Computed values

crystal; case; method; remark; Zn 2p3/2 chemical shift referenced to the substrate's own Zn 2p3/2 line [eV]
pristine am-InGaZnO4 surface; "surface Zn atom (bonded to 3 O, and to O of the adsorbate; 1.5 Å below the adsorbate-free surface's top heavy atom) beside intact adsorbed AlMe2(OiPr), θ = 0.86 nm⁻²"; HSE06 ΔSCF on r2SCAN+rVV10 geometries; "its lab check passed, but had no case like this; one small patch, and a learned potential made the glass"; 0.08